formula & symmetry & case & method & result & expt. \\
\hline
fluorite-type NbH$_2$ & Fm$\bar{3}$m & - & r2SCAN & density of states within about 0.2 eV of the Fermi level 0.318 states/eV per atom; mean Fermi velocity 5.664 10⁵ m/s; Drude plasma energy (mean over directions) 6.065 eV; resistivity times mean free path, ρλ (mean over directions) 8.147 10⁻¹⁶ Ω m² & - \\
Rh2CuAl & P4/mmm & on the lattice of Pt2CuAl & r2SCAN & density of states within about 0.2 eV of the Fermi level 1.149 states/eV per atom; mean Fermi velocity 2.846 10⁵ m/s & - \\
trigonal WVC$_2$ & P$\bar{3}$m1 & - & revPBE & density of states within about 0.2 eV of the Fermi level 0.664 states/eV per atom; mean Fermi velocity 3.261 10⁵ m/s & - \\
D022 VPt3 & I4/mmm & - & PBEsol & density of states within about 0.2 eV of the Fermi level 0.934 states/eV per atom; mean Fermi velocity 2.999 10⁵ m/s; spin polarisation near the Fermi level 25.31 %; largest spin moment on one atom 0.459 μB & VPt3 (phase not stated): ordered moment = 1 μB (for V, 1.7 K, atomically ordered) \\